At the DFT-HSE06 level, a Ga vacancy near the interface of pseudomorphic Al0.5Ga0.5N on GaN(0001) (1.6 Å into the GaN from interface 2, the N face, (000-1), of GaN against Al0.5Ga0.5N, at a site bonded to 4 N) (remark: one site in one model; the defect moves or rebonds away from this site; not converged with the cell's size; this method missed its lab check) shows a +3/0 trap level above the Al0.5Ga0.5N valence band edge of 1.15 eV and an E_CBM(Al0.5Ga0.5N) − ε(+3/0) of 3.00 eV.